We ran WC on RuCoAl4 (R-3m) and found that its average DOS within approximately ±0.4 eV of the Fermi level is 0.521 states/eV per atom.

When the (110) surface of double perovskite Cs2AgInF6 (Fm-3m) (6.4 Å film) is calculated with DFT-PBEsol, the conduction band minimum below the vacuum level is 3.78 eV.

When Mg6Zn2Te7Se (Imm2, orthorhombic) is calculated with PET-OMAD-S (machine-learned potential), the average volume per atom is 25.0 Å³ per atom.

When Cd2HgZnS2Se2 (Aem2) is calculated with DFT-r2SCAN, the electron effective mass is 0.10 m_0.